Relaxed structures from a DFT study of these cases:
- interstitial I in TiAlN2 (I41/amd)
- a neutral Al vacancy in TiAlN2 (I41/amd); reconstructed, with one Ti atom moved from its own site to a site of Al
- I trapped at a vacancy of Al in TiAlN2 (I41/amd)
- a neutral N vacancy in TiAlN2 (I41/amd)
- I trapped at a vacancy of N in TiAlN2 (I41/amd)
- a neutral Ti vacancy in TiAlN2 (I41/amd); reconstructed, with one Al atom moved from its own site to a site of Ti
- I trapped at a vacancy of Ti in TiAlN2 (I41/amd)
- I migration by the interstitial mechanism in TiAlN2 (I41/amd); at rest I takes a site of N and pushes that atom out

They can include metastable forms, forms that only their symmetry keeps from distorting, and reference structures, such as a clean host or a free molecule. Many lattices were held, and may come from another functional. Learned potentials proposed many of the starting structures, and made any amorphous part.

A supercell (32 Al, 1 I, 64 N and 32 Ti atoms), relaxed in r2SCAN:
129
Lattice="-8.3154 -8.3154 0 8.3154 -8.3154 0 0 8.3154 8.3222" pbc="T T T"
Al -6.227 -10.373 0.008
Al 6.237 -10.371 0.012
Ti -4.163 -8.313 0
Ti 4.174 -8.328 0.001
Al -2.098 -6.248 0.006
N -0.016 -6.241 0.039
N -2.078 -12.463 0.093
N 2.081 -12.466 0.073
Ti -0.026 -8.422 0.144
N -6.238 -8.314 0.103
N -2.083 -8.327 0.116
N 2.084 -8.324 0.108
N 6.242 -8.318 0.099
Al 2.219 -6.214 0.092
N -2.073 -4.157 0.142
N 2.086 -4.166 0.128
Ti 0 -4.119 0.11
Ti -0.026 -10.287 1.935
N 6.242 -6.238 1.937
Ti 0 -14.591 1.968
N -0.015 -12.469 2.039
N -2.083 -10.383 1.962
N 2.084 -10.386 1.971
N -6.229 -6.229 1.95
N -2.078 -6.247 1.986
N 2.08 -6.244 2.005
Al -6.097 -4.181 1.986
N -2.074 -2.077 1.979
N 2.078 -2.081 1.975
Al -2.117 -8.31 2.094
Al 2.113 -8.312 2.083
Ti -4.144 -6.253 2.09
Ti -0.008 -6.239 2.118
Ti 4.167 -6.237 2.101
Al -2.097 -4.163 2.093
N 4.118 -4.157 2.146
Al 2.094 -4.149 2.094
Al 6.218 -4.147 2.072
Ti -4.141 -2.067 2.078
Ti 0.001 -2.086 2.087
Ti 4.153 -2.082 2.078
N 0.001 -0.058 2.101
Al -2.078 -0.024 2.066
Al 2.089 -0.022 2.071
N -4.156 -8.318 2.175
N 0.005 -8.283 2.221
N 4.164 -8.314 2.18
N -4.123 -4.161 2.164
N 0 -4.161 2.23
Al 0.435 -11.939 3.678
N 0.045 1.659 3.86
N -6.111 -4.101 3.988
N 6.006 -4.109 4.002
N 2.13 -0.035 4.043
Al -4.131 -8.335 4.144
N -2.089 -8.324 4.058
N 2.099 -8.29 4.058
Ti -6.187 -6.286 4.116
Ti 6.097 -6.284 4.056
Al -4.143 -4.154 4.149
N -2.089 -4.161 4.056
N 2.081 -4.162 4.059
Al 4.104 -4.148 4.142
Al -0.015 -0.147 4.143
N -2.114 -0.034 4.053
Al -0.019 -8.298 4.166
Ti -2.1 -6.233 4.165
Ti 2.083 -6.246 4.16
Al 0.001 -4.161 4.174
Ti -2.104 -2.099 4.155
Ti 2.111 -2.08 4.158
Ti 6.188 -2.124 4.151
Ti -6.102 -1.973 4.208
Al -4.145 0.003 4.159
N 0.013 -10.279 4.259
N 4.103 -6.258 4.265
N -4.154 -6.244 4.272
N -0.007 -6.237 4.277
N -4.122 -2.063 4.266
N 0.004 -2.101 4.261
N 4.146 -2.056 4.257
I -0.272 3.118 5.2
N 0.004 -8.294 6.14
N -4.155 -4.151 6.129
N -0.007 -4.157 6.124
N 4.103 -4.137 6.136
N 0.013 -0.115 6.142
N -4.169 -0.023 6.143
N 4.193 -0.016 6.135
Al 0.001 -6.233 6.227
Ti -2.1 -4.162 6.235
Ti 2.083 -4.149 6.24
Al -0.019 -2.097 6.235
Al 4.17 -2.082 6.241
Ti 2.213 -0.106 6.193
Ti -6.204 0.001 6.242
Ti -2.127 0.045 6.25
Ti 6.212 0.019 6.245
Al -0.016 -10.248 6.259
N -2.089 -6.234 6.344
N 2.081 -6.233 6.341
Al 4.104 -6.247 6.259
Ti -6.187 -4.109 6.284
Ti 6.098 -4.111 6.344
Al -4.131 -2.06 6.257
N -2.09 -2.071 6.342
N 2.099 -2.104 6.342
N 6.202 -2.045 6.348
Al 4.173 2.075 6.252
N -6.185 -2.044 6.358
N -2.309 2.03 6.399
N 2.204 2.022 6.412
N 0.045 4.576 6.54
Al 0.434 1.545 6.722
N 0 -6.234 8.17
N -4.156 -2.077 8.225
N 0.005 -2.112 8.18
N 4.164 -2.08 8.221
N 4.192 2.082 8.237
Ti 0.001 -8.308 8.314
Ti -0.008 -4.156 8.282
Ti 4.167 -4.158 8.299
Ti -4.144 -4.142 8.311
Al -2.117 -2.085 8.306
Al 2.113 -2.083 8.317
Al -6.221 2.069 8.307
N -4.197 2.078 8.255
Al 6.218 2.084 8.308
N 0.001 6.294 8.3

A supercell (31 Al, 1 I, 64 N and 32 Ti atoms), relaxed in r2SCAN:
128
Lattice="-8.3154 -8.3154 0 8.3154 -8.3154 0 0 8.3154 8.3222" pbc="T T T"
Al -2.08 -14.541 0.004
Al 2.145 -14.484 0
Ti -4.154 -12.47 0.001
Ti -0.038 -12.489 0.017
Al -2.072 -10.387 0
Ti -8.301 -8.299 0.001
Ti 0.006 -8.308 0
Al -2.088 -6.333 0.025
Al 2.067 -6.248 0
Ti 0.04 -4.158 0.016
Ti -2.012 -2.012 0.001
N -2.091 -12.476 0.116
N 1.983 -12.46 0.072
N -6.234 -8.316 0.099
N -2.076 -8.334 0.108
N 2.052 -8.279 0.096
N 6.234 -8.233 0.112
N 2.089 -4.167 0.104
N -1.861 -4.419 0.276
N -2.083 -10.399 1.973
N 2.095 -10.408 1.974
N -2.067 -6.301 2.043
N -6.235 -6.23 1.983
N 2.084 -6.245 1.985
N 6.234 -6.222 1.994
N 2.079 -2.075 1.975
Ti 0.007 -14.539 2.069
Ti -4.149 -10.401 2.058
Ti -0.012 -10.404 2.087
Al -6.241 -8.308 2.07
Al -2.076 -8.327 2.092
Al 2.091 -8.339 2.071
Al 6.236 -8.281 2.094
Ti 0.024 -6.268 2.091
Ti 4.146 -6.224 2.082
Al -6.216 -4.16 2.07
Al 2.062 -4.158 2.077
Al 6.239 -4.163 2.086
Ti -4.107 -2.108 2.057
N -2.052 -2.083 2.079
Ti -0.017 -2.071 2.057
N -0.005 -12.474 2.188
N -4.164 -8.314 2.173
N 0.011 -8.332 2.188
N 4.169 -8.331 2.166
Ti -4.16 -6.249 2.154
Al -2.005 -4.241 2.203
N 0.02 -4.169 2.204
N 4.15 -4.16 2.168
N -0.009 0.008 2.177
N -4.143 -4.243 2.388
N 2.047 -4.156 4.03
N 2.058 0.007 4.047
N -2.07 -8.324 4.067
N 2.085 -8.327 4.054
N -6.267 -4.16 4.074
N -2.037 -4.179 4.118
Al 4.146 -4.153 4.082
N 6.229 -4.155 4.065
Ti -6.241 -2.094 4.149
Ti 2.042 -2.07 4.134
N -2.081 0.009 4.061
Ti -2.068 -10.391 4.154
Al -4.169 -8.31 4.152
Al 0.015 -8.322 4.166
Al 4.149 -8.321 4.155
Ti -2.07 -6.271 4.193
N 4.155 -6.266 4.248
Ti 2.083 -6.243 4.159
Al -4.153 -4.168 4.24
Al 0.004 -4.168 4.17
Ti -2.076 -2.068 4.167
N 4.134 -2.035 4.204
Al -0.008 0.017 4.155
Ti -2.095 2.077 4.177
Ti 2.07 2.085 4.166
Al -0.008 4.15 4.167
N 0.009 -10.395 4.262
N -4.157 -6.267 4.292
N 0.006 -6.257 4.275
N -4.156 -2.085 4.258
N -0.01 -2.069 4.255
N -0.013 2.086 4.268
N 4.069 -4.143 5.934
N 0.007 -8.323 6.145
N 0 -4.163 6.149
Al 4.075 -2.003 6.119
N -4.16 -0.003 6.135
N -0.018 0.013 6.135
N 4.145 0.021 6.119
Ti -6.225 -4.168 6.237
N -4.162 -4.165 6.154
Ti 2.064 -4.157 6.166
Al -8.283 -2.08 6.23
Al -4.163 -2.075 6.238
Al -0.014 -2.076 6.231
N 6.23 -2.053 6.245
Ti -2.089 -0.008 6.237
Ti 2.044 0.024 6.228
Al 4.155 2.062 6.245
N -0.015 4.169 6.157
N -2.076 -6.235 6.348
Al 0.008 -6.24 6.253
N 2.083 -6.234 6.34
Al 4.152 -6.215 6.252
Ti -2.086 -4.151 6.265
Ti 6.204 -4.108 6.265
N -6.224 -2.081 6.329
N -2.084 -2.082 6.349
N 2.011 -2.066 6.278
Ti -6.226 0.008 6.251
Ti 6.244 -0.015 6.264
N -2.094 2.096 6.349
Al -0.023 2.093 6.252
N 2.069 2.085 6.338
N 3.892 -1.862 8.044
N -0.002 -6.233 8.224
N -4.162 -2.09 8.208
N -0.02 -2.075 8.216
N -4.145 1.985 8.249
N 0.035 2.053 8.227
N 4.148 2.09 8.217
N 0.081 6.236 8.21
I 4.516 -3.798 8.321
Al -6.227 -2.079 8.318
Al 1.98 -2.086 8.296
Ti -4.174 -0.036 8.308
Ti 4.158 0.041 8.311

A supercell (31 Al, 1 I, 64 N and 32 Ti atoms), relaxed in r2SCAN:
128
Lattice="-8.3154 -8.3154 0 8.3154 -8.3154 0 0 8.3154 8.3222" pbc="T T T"
Al -6.23 -10.384 -0.001
Al 2.105 -10.396 0.015
Ti -4.158 -8.326 0.005
Ti 0.011 -8.329 0.019
Ti 8.296 -8.322 0.001
Al 2.082 -6.251 0.004
Ti 4.158 -4.146 0.013
N -2.079 -12.469 0.097
N 2.078 -12.474 0.084
N -6.224 -8.306 0.083
N -2.076 -8.319 0.1
N 2.082 -8.316 0.098
N 6.239 -8.188 0.061
N -2.042 -4.274 0.105
N 2.082 -4.161 0.108
N -2.083 -10.394 1.967
N 1.995 -10.408 2.014
N -6.264 -6.281 1.979
N -2.076 -6.293 1.993
N 2.085 -6.218 1.982
N 6.242 -6.183 1.991
N 2.102 -2.072 1.981
Ti 0.057 -2.033 2.05
N -1.788 -1.616 2.015
Al -2.066 -12.477 2.081
Al 1.987 -12.431 2.093
Ti -4.141 -10.394 2.074
Ti -0.033 -10.37 2.057
Al 2.194 -8.426 2.076
Al -6.24 -8.301 2.074
Al -2.083 -8.313 2.081
Al 6.19 -8.125 2.079
Ti -4.211 -6.29 2.08
Ti 0.072 -6.312 2.083
Ti -8.282 -6.242 2.082
Ti 4.12 -6.185 2.096
Al -1.895 -4.407 2.098
Al 2.074 -4.147 2.077
I -3.602 -2.522 2.062
N -0.013 -12.472 2.182
N -4.165 -8.327 2.188
N -0.002 -8.324 2.184
N 4.173 -8.197 2.158
N 0.01 -4.161 2.183
N 4.158 -4.141 2.19
N 0.088 0.058 2.178
N -4.464 -4.383 2.302
Ti -2.086 -10.39 4.147
N -2.079 -8.316 4.056
N 2.092 -8.321 4.059
Ti 2.087 -6.246 4.148
N -6.299 -4.168 4.124
N -2.064 -4.215 4.077
N 2.077 -4.156 4.057
N 6.238 -4.154 4.065
Al -4.155 -0.026 4.144
N -2.084 0.032 4.098
N 2.079 -0.002 4.07
N 0.012 -10.39 4.248
Al -4.163 -8.299 4.162
Al 0.015 -8.327 4.159
Ti -2.074 -6.255 4.195
Al -4.228 -4.239 4.245
Al 0.021 -4.159 4.166
Al 4.157 -4.161 4.162
Al 8.304 -4.15 4.176
Ti -6.214 -2.085 4.213
Ti -2.084 -2.099 4.167
Ti 2.085 -2.069 4.163
N 4.148 -2.074 4.238
Al -0.014 0.003 4.154
Ti -2.085 2.097 4.185
Ti 2.051 2.065 4.171
N -4.166 -6.26 4.283
N 0.006 -6.252 4.261
N 4.16 -6.223 4.268
N -0.002 -2.079 4.252
N -0.014 2.081 4.274
N -4.224 -2.081 4.453
N 0.01 -8.315 6.139
N 0.003 -4.165 6.133
N 4.154 -4.153 6.132
Al 4.122 -2.067 6.146
N -0.004 0.002 6.141
N 4.154 0.022 6.121
Al 0.012 -6.243 6.243
N -4.168 -4.198 6.177
Ti 2.068 -4.15 6.244
Ti -2.07 -4.144 6.23
Al -8.287 -2.067 6.227
Al 0.004 -2.07 6.236
N 6.265 -2.073 6.221
Ti -6.222 0.005 6.235
N -4.161 0.031 6.156
Ti -2.088 -0.017 6.238
Ti 2.064 -0.003 6.233
Al -4.161 2.075 6.245
N -0.005 4.162 6.159
N -2.071 -6.232 6.328
N 2.08 -6.231 6.336
Al -4.167 -2.08 6.309
N -2.074 -2.08 6.346
N 2.024 -2.077 6.303
Ti 6.241 -0.014 6.255
N -2.076 2.074 6.336
Al -0.006 2.068 6.258
N 2.066 2.075 6.349
Al 4.15 2.069 6.26
Ti -2.077 4.182 6.284
Ti 2.065 4.152 6.265
N -6.252 -2.08 6.358
N 4.049 -2.021 7.985
N 0.013 -6.218 8.219
N -4.157 -2.077 8.229
N -0.001 -2.082 8.215
Ti 6.258 -2.051 8.243
N -4.159 2.084 8.23
N 0.014 2.067 8.231
N 4.147 2.082 8.234
N 0.09 6.246 8.207
Al -2.079 -6.205 8.306
Al 2.081 -6.224 8.319
Ti 0 -4.146 8.309
Ti 4.205 -4.121 8.266
Al -2.07 -2.081 8.32
Ti 4.193 -0.04 8.263
Al -2.074 2.044 8.311
Ti -0.024 4.191 8.313

A supercell (31 Al, 1 I, 64 N and 32 Ti atoms), relaxed in r2SCAN:
128
Lattice="-8.3154 -8.3154 0 8.3154 -8.3154 0 0 8.3154 8.3222" pbc="T T T"
Ti -0.001 -12.477 0.007
Al -2.069 -10.393 0.002
Ti -0.001 -8.309 0.007
Ti 8.284 -8.339 0.005
Ti -0.031 -4.132 0.005
N -2.079 -12.475 0.107
N 2.074 -12.472 0.094
N -6.237 -8.308 0.096
N -2.079 -8.312 0.106
N 2.074 -8.314 0.094
N 6.244 -8.232 0.126
N -2.071 -4.239 0.126
N 2.079 -4.163 0.096
I 4.346 -10.393 1.688
N -2.085 -10.393 1.961
N 2.003 -10.393 1.982
N -2.065 -6.271 1.995
N -6.241 -6.243 1.979
N 2.074 -6.228 1.979
N 6.25 -6.2 1.995
Ti 0.02 -2.078 2.023
N 2.071 -2.078 1.971
Ti 0.015 -14.53 2.076
Ti -4.151 -10.393 2.064
Ti -0.035 -10.393 2.057
Al -6.248 -8.307 2.069
Al -2.075 -8.307 2.079
Al 2.087 -8.32 2.084
Al 6.27 -8.21 2.128
Ti -4.168 -6.278 2.064
Ti 0.015 -6.256 2.076
Ti 4.147 -6.193 2.064
Al -2.045 -4.26 2.128
Al -6.228 -4.151 2.084
Al 2.067 -4.164 2.069
Al 6.241 -4.164 2.079
N 0.004 -12.472 2.181
N -4.164 -8.33 2.177
N 0.003 -8.315 2.181
N -0.003 -4.171 2.18
N 4.152 -4.141 2.177
N -1.959 -2.08 2.198
N -0.003 0.015 2.18
N 4.18 -8.109 2.277
N -4.135 -4.362 2.277
N 2.065 -4.158 4.046
N 2.065 0.002 4.046
Ti -2.069 -10.393 4.126
Al -4.162 -8.294 4.146
N -2.075 -8.317 4.053
N 2.076 -8.316 4.066
N -6.24 -4.155 4.066
N -2.065 -4.175 4.094
Al 4.153 -4.177 4.146
N 6.241 -4.154 4.053
Ti 2.051 -2.078 4.136
N -2.065 0.019 4.093
N 0.021 -10.393 4.243
Al 0.006 -8.317 4.16
Ti -2.081 -6.256 4.187
Ti 2.082 -6.238 4.168
Al -8.309 -4.154 4.16
Al -0.006 -4.167 4.161
Al -4.152 -4.142 4.184
Ti -6.222 -2.078 4.19
N 4.145 -2.078 4.189
Al -4.151 -0.014 4.184
Al -0.006 0.011 4.161
Ti -2.081 2.1 4.187
Ti 2.082 2.082 4.168
N -4.157 -6.262 4.273
N 0 -6.247 4.265
N 4.158 -6.209 4.273
Ti -2.063 -2.078 4.276
N -0.013 -2.078 4.252
N 0 2.091 4.265
N -4.149 -2.078 4.379
Al 4.145 -2.078 6.044
N 0.002 -8.321 6.142
N -0.005 -4.176 6.141
N 4.146 -4.169 6.112
N -0.005 0.02 6.141
N 4.146 0.013 6.112
N 0.002 4.165 6.142
Al 0.02 -10.393 6.221
Ti 2.085 -8.308 6.238
Al -0.002 -6.242 6.25
Ti -6.231 -4.163 6.238
N -4.16 -4.185 6.156
Ti 2.062 -4.157 6.213
Al -0.01 -2.078 6.234
N 6.256 -2.078 6.215
N -4.16 0.03 6.156
Ti 2.062 0.001 6.213
Al -0.002 2.086 6.25
N -2.074 -6.243 6.342
N 2.072 -6.233 6.339
Al 4.156 -6.218 6.25
Ti -2.079 -4.156 6.252
Ti 6.236 -4.137 6.257
N -6.237 -2.078 6.34
Al -4.168 -2.078 6.279
N 1.964 -2.078 6.253
Ti -2.079 0.001 6.252
Ti 6.236 -0.019 6.257
N -2.074 2.088 6.342
N 2.072 2.078 6.339
Al 4.156 2.062 6.25
N -2.068 -2.078 6.381
N 3.948 -2.078 7.804
N 0.008 -6.232 8.225
N -4.166 -2.078 8.217
N -0.008 -2.078 8.212
Al 2.01 -2.078 8.244
N -4.162 2.081 8.227
N 0.008 2.076 8.225
N 4.153 2.079 8.227
N 0.065 6.238 8.201
Al -2.087 -6.226 8.32
Al 2.086 -6.225 8.316
Ti -4.157 -4.137 8.317
Ti 4.197 -4.078 8.309
Al -6.236 -2.078 8.313
Ti 6.218 -2.078 8.255
Ti 4.197 -0.078 8.309
Ti -4.157 -0.019 8.317
Al -2.087 2.07 8.32
Al 2.086 2.07 8.316

A supercell (32 Al, 1 I, 63 N and 32 Ti atoms), relaxed in r2SCAN:
128
Lattice="-8.3154 -8.3154 0 8.3154 -8.3154 0 0 8.3154 8.3222" pbc="T T T"
Al -2.079 -14.544 0.004
Ti -0.005 -12.473 0.009
Al -2.079 -10.401 0.004
Al -6.207 -10.343 0.001
Al 2.049 -10.343 0.001
Ti -4.201 -8.341 -0.001
Ti 4.114 -8.289 -0.001
Al -6.266 -6.287 0.001
Al 2.108 -6.287 0.001
Ti 4.163 -4.157 0.009
N -2.078 -12.473 0.105
N 1.948 -12.473 0.135
N -2.079 -8.411 0.103
N -6.237 -8.315 0.116
N 2.078 -8.315 0.116
N 6.236 -8.219 0.103
I -2.077 -4.158 0.086
N 2.211 -4.157 0.135
N -2.079 -10.393 1.972
N 2.075 -10.393 1.981
N -2.08 -6.294 1.984
N -6.24 -6.237 1.981
N 2.081 -6.237 1.981
N 6.236 -6.237 1.972
N 2.081 -2.077 1.981
N -2.08 -2.021 1.985
Al -2.079 -12.473 2.059
Ti 0.003 -10.392 2.082
Ti 4.152 -10.386 2.093
Al -2.079 -8.352 2.105
Al 2.078 -8.315 2.096
Al 6.236 -8.278 2.105
Ti -4.163 -6.244 2.092
Ti 0.004 -6.242 2.092
Ti 4.154 -6.238 2.082
Al -6.261 -4.157 2.111
Al 2.104 -4.157 2.111
Ti 0.004 -2.072 2.092
Ti 4.154 -2.076 2.082
Al 2.078 0.001 2.096
Ti 0.003 2.078 2.082
N -0.001 -12.473 2.19
N -4.164 -8.318 2.186
N 0.005 -8.318 2.186
N 4.152 -8.312 2.186
N -4.154 -4.157 2.21
N -0.004 -4.157 2.21
N 4.158 -4.157 2.19
N 0.005 0.003 2.186
Al -2.082 -4.156 2.435
N 6.236 -4.157 3.959
N -2.08 -8.324 4.057
N 2.078 -8.315 4.06
Al -8.255 -4.157 4.14
N -6.234 -4.157 4.066
N 2.074 -4.157 4.066
Al 4.096 -4.157 4.139
N -2.079 0.009 4.057
N 2.079 0.001 4.06
Ti -2.079 -10.392 4.151
Ti 2.081 -10.381 4.164
Al 0.011 -8.321 4.162
Al 4.145 -8.309 4.162
Ti -2.079 -6.274 4.193
Ti 2.076 -6.249 4.163
Ti 6.236 -6.238 4.151
Al -4.212 -4.157 4.199
N -2.079 -4.157 4.205
Al 0.052 -4.157 4.199
Ti 2.076 -2.065 4.163
Ti -2.079 -2.039 4.194
Al 0.011 0.007 4.162
Al 4.145 -0.006 4.162
Ti 2.081 2.066 4.164
N 0.005 -10.387 4.26
N -4.16 -6.236 4.272
N 0.001 -6.237 4.272
N 4.151 -6.243 4.259
N -4.159 -2.078 4.273
N 0.001 -2.078 4.272
N 4.151 -2.071 4.259
N 0.005 2.072 4.26
Ti 6.233 -4.157 5.927
N -0.005 -8.311 6.132
N 4.155 -4.157 6.097
N -4.154 -0.004 6.132
N -0.005 -0.004 6.132
N 4.162 0.005 6.132
N 0.001 4.158 6.098
Al -0.001 -10.385 6.234
Ti -2.079 -8.28 6.194
Al 0.005 -6.235 6.245
N -4.139 -4.157 6.155
N -0.02 -4.157 6.155
Al -4.164 -2.079 6.245
Al 0.006 -2.079 6.245
Al 4.156 -2.068 6.233
Ti -6.237 0 6.242
Ti -2.079 -0.035 6.194
Ti 2.078 0.001 6.242
Al -4.159 2.069 6.233
Al -0.001 2.071 6.234
Al 4.152 2.079 6.245
N 2.067 -6.24 6.346
Ti -2.079 -4.157 6.256
Ti 2.065 -4.157 6.271
N -6.226 -2.075 6.346
N 2.067 -2.075 6.346
N 6.235 -2.055 6.319
N -2.08 2.056 6.319
N 2.09 2.076 6.346
Ti 2.092 4.158 6.271
N -2.079 -6.228 6.356
N -2.079 -2.087 6.356
N 0.004 -6.237 8.22
Ti 3.831 -4.157 8.232
N -4.162 -2.078 8.22
N 0.004 -2.078 8.22
N 4.118 -2.063 8.211
N -4.197 2.063 8.211
N 0.039 2.063 8.211
N 4.153 2.079 8.22
Ti 0.329 4.158 8.233
N 0.039 6.253 8.211
Al 6.235 -1.732 8.301
Ti -8.273 0.026 8.321
Ti 0.042 -0.026 8.321
Al -2.08 1.732 8.301

A supercell (32 Al, 1 I, 64 N and 31 Ti atoms), relaxed in r2SCAN:
128
Lattice="-8.3154 -8.3154 0 8.3154 -8.3154 0 0 8.3154 8.3222" pbc="T T T"
Ti 0.028 -12.428 0.001
Al 2.083 -10.384 0.007
Al -8.255 -8.315 0.031
Ti -4.136 -8.315 0.028
Ti 4.107 -8.315 0.012
Al -6.255 -6.247 0.007
Al 2.083 -6.246 0.007
Ti 0.028 -4.201 0.001
Al 2.06 -2.067 0.007
N 2.085 -12.461 0.095
N -2.066 -12.42 0.056
N -6.28 -8.315 0.072
N -2.091 -8.315 0.127
N 2.066 -8.315 0.09
N -2.066 -4.209 0.056
N 2.085 -4.168 0.095
I 5.79 -8.314 1.824
N -2.077 -10.386 1.975
N 2.064 -10.413 1.989
N -6.224 -6.209 1.985
N -2.077 -6.243 1.975
N 2.064 -6.217 1.99
N 6.337 -5.936 1.952
N -1.979 -2.378 1.952
N 2.091 -2.105 1.985
Ti -0.005 -14.498 2.108
Al -2.084 -12.384 2.076
Ti -4.167 -10.384 2.074
Ti 0.004 -10.409 2.067
Ti 4.194 -10.359 2.064
Al -6.235 -8.315 2.074
Al -2.07 -8.315 2.087
Al 1.939 -8.315 2.106
Ti 4.195 -6.27 2.064
Ti -4.167 -6.245 2.074
Ti 0.004 -6.22 2.067
Al -2.084 -4.245 2.075
Al 2.1 -4.178 2.084
Al -6.215 -4.136 2.084
Ti -0.006 -2.131 2.108
N 0.143 0.001 2.104
N 0.051 -12.443 2.184
N -4.175 -8.315 2.189
N -0.02 -8.315 2.192
N -4.162 -4.159 2.175
N 0.051 -4.186 2.184
N 4.154 -4.155 2.175
N 3.749 -8.315 2.395
N -2.079 -8.315 4.047
N 1.979 -8.315 4.145
Ti 6.229 -6.234 4.13
N -6.232 -4.157 4.073
N -2.075 -4.169 4.071
N 2.083 -4.157 4.073
N 6.241 -4.145 4.071
Ti -2.086 -2.08 4.131
Al -0.037 0.001 4.103
N 2.089 0.001 4.069
Al 0.005 -12.454 4.164
Al -0.011 -8.315 4.187
Ti -6.23 -6.234 4.159
Ti -2.082 -6.24 4.178
Ti 2.068 -6.233 4.188
Al -4.161 -4.151 4.154
Al 0.005 -4.176 4.164
Al 4.154 -4.163 4.154
Ti -6.248 -2.081 4.188
Ti 2.085 -2.08 4.159
Ti 6.233 -2.074 4.178
N -2.093 0 4.237
Al 4.136 0.001 4.155
N -0.004 -10.397 4.273
N -4.16 -6.235 4.265
N -0.004 -6.232 4.273
N 4.145 -6.232 4.276
N -4.171 -2.082 4.276
N -0.001 -2.071 4.252
N 4.155 -2.079 4.265
Al -4.198 0.001 4.259
N -0.001 2.072 4.252
N -4.155 -4.158 6.138
N 0.001 -4.155 6.142
N 4.16 -4.156 6.138
N 0.003 0.001 6.129
N 4.156 0.001 6.143
N 0.002 4.157 6.142
Ti -2.101 -8.315 6.17
N 0.006 -8.315 6.188
Ti 2.083 -8.315 6.221
Ti 2.082 -4.153 6.248
Ti 6.239 -4.166 6.222
Ti -2.076 -4.148 6.222
Al -0.002 -2.073 6.23
Al 4.155 -2.081 6.244
N -4.179 0.001 6.184
Ti 2.041 0.001 6.213
Al -0.002 2.074 6.23
Al 4.155 2.082 6.244
Ti 2.082 4.154 6.248
N -2.075 -6.224 6.328
Al 0.006 -6.249 6.26
N 2.08 -6.234 6.347
Al -8.31 -2.064 6.26
N -6.235 -2.08 6.347
Al -4.158 -2.087 6.251
N -2.081 -2.072 6.339
N 2.076 -2.075 6.341
N 6.241 -2.09 6.328
Ti -2.069 0.001 6.299
Al -4.158 2.089 6.251
N -2.081 2.074 6.339
N 2.076 2.076 6.342
N 0.022 -6.278 8.235
N -4.165 -2.079 8.223
N 0.005 -2.069 8.212
N 4.17 -2.087 8.208
N 6.452 0.001 8.187
N -4.165 2.081 8.223
N 0.005 2.071 8.212
N 4.169 2.088 8.208
N 0.022 6.279 8.235
Al -2.01 -6.139 8.285
Ti 4.15 -4.166 8.315
Ti -4.165 -4.148 8.315
Al -2.083 -2.085 8.315
Ti -0.032 0.001 8.316
Al -2.083 2.087 8.315
Al -2.01 6.141 8.285
